Calculated properties

| Compound | Symmetry | Case | Theory | Remark | Result |
|---|---|---|---|---|---|
| tetragonal PtRhIn4 | No. 123 | 1/1 superlattice | MS0 | - | N(E) within ~0.4 eV of E_F 0.444 states/eV per atom |
| alpha′-Ag3In | Pm-3m | - | SG4 | - | N(E) within ~0.4 eV of E_F 0.293 states/eV per atom |
| tetragonal Hf2Ga | No. 140 | - | GGA-PBEsol | - | N(E) within ~0.4 eV of E_F 1.023 states/eV per atom |
| tetragonal Ba2CuZn4Ge3 | No. 115 | - | r2SCAN+SOC | - | N(E) within ~0.4 eV of E_F 0.332 states/eV per atom |
| tetragonal VZnCd2 | No. 123 | - | LDA | - | N(E) within ~0.4 eV of E_F 0.695 states/eV per atom |
| orthorhombic iridium monosilicide | - | - | GGA-PBEsol | - | N(E) within ~0.4 eV of E_F 0.389 states/eV per atom |
| hexagonal tungsten carbide | No. 187 | - | WC | - | N(E) within ~0.4 eV of E_F 0.163 states/eV per atom |
| orthorhombic Pd3Ag2Sb | No. 65 | - | mBEEF | - | N(E) within ~0.4 eV of E_F 0.392 states/eV per atom |
| rhombohedral TaWRu4In2 | No. 166 | 1/1 superlattice | LDA | - | N(E) within ~0.4 eV of E_F 0.821 states/eV per atom |
| rhombohedral TaSeS | No. 166 | 4/4 superlattice | LDA | - | N(E) within ~0.4 eV of E_F 0.492 states/eV per atom |
| trigonal Y2Ag2SiGe | No. 164 | 2/2 superlattice | r2SCAN-L | doubtful: the k-mesh, or the interpolation on it, may be too coarse | N(E) within ~0.4 eV of E_F 0.330 states/eV per atom |
| LaZrMn4 | F-43m | 1 + 1 superlattice | GGA-PBEsol | - | N(E) within ~0.4 eV of E_F 1.214 states/eV per atom; spin polarization around the Fermi energy 11.73 %; maximum atom-resolved spin moment 1.766 μ_B; E_MCA (positive: easy axis, negative: easy plane) 0.000 meV per atom; MCA energy density (+ easy axis, − easy plane) 0.000 MJ/m³; orbital moment m_orb of the most strongly magnetic element -0.010 μ_B |